Computed values

## SrCaTa2N2O4 (Pm)
LAK results
remark: doubtful: it includes the strain energy of another functional's geometry
energy of mixing from SrTaNO2 and CaTaNO2 in the Pmc21 structure: 8.878 meV/atom